First-principles data

[r2SCAN+rVV10] α-cristobalite SiO2(101) with 4.9 single silanols per nm², band of the Si-O stretch of OH bonded to Si (mixed with the bend of OH bonded to Si; motion of the slab's own bonds; 9 modes per cell) at the reacting site before the step O-H* + Hf(OMe)4 → O-Hf(OMe)3* + MeOH, 1.6 nm² cell (remark: such values missed their lab check in r2SCAN+rVV10): position of the band's lowest-lying mode in the harmonic approximation = 889 cm-1, harmonic frequency ω of the band's highest-frequency mode = 957 cm-1, ω_harm for an E-field along the surface normal = 931 cm-1, harmonic vibrational wavenumber for polarisation in the surface plane = 912 cm-1
[r2SCAN+rVV10] β-Si3N4(0001) with 6.0 OH and 6.0 NH per nm², band of the antisymmetric Si-N stretch of NH bonded to two Si (mixed with the Si-O stretch of OH bonded to Si; bend of OH bonded to Si; 11 modes per cell), 1.5 nm² cell (remark: such values missed their lab check in r2SCAN+rVV10): position of the band's lowest-lying mode in the harmonic approximation = 903 cm-1, harmonic frequency ω of the band's highest-frequency mode = 952 cm-1, ω_harm for an E-field along the surface normal = 907 cm-1, harmonic vibrational wavenumber for polarisation in the surface plane = 944 cm-1